{"compound": "Na2Mn5I12", "space_group": "#10", "method": "r²SCAN+U", "remark": "the magnetic order is undecided", "magnetization M [μB/atom]": 0.00}
{"compound": "RbSnTaO5", "space_group": "#11", "method": "DFT-r2SCAN", "enthalpy of formation [eV per atom]": -2.42}
{"compound": "Zr4C3S", "space_group": "P63/mmc", "method": "DFT-PBE", "magnetization M [μB/atom]": 0.00}
{"compound": "AlBS3", "space_group": "#12", "method": "DFT-HSE06", "calculated electronic band gap [eV]": 1.98}